Computed values

r²SCAN+rVV10 run on amorphous Al2SiO5, reaction Al-O + H2 → Al-H + H-O of one molecule with one Al-O bond, at one 1.76 Å bond picked as typical, with the attacked Al bonded to 4 O, and the leaving O to 3 Al at angles of 114° and 128° to the bond, in the product (remark: a learned potential made the glass; the attacked bond doesn't fully break) finished: distance from the attacked Al to the leaving O = 2.02 Å, distance from the attacked Al to the molecule's attacking H = 1.67 Å, distance from the molecule's attacking H to the transferred H = 3.49 Å, distance from the leaving O to the transferred H = 0.99 Å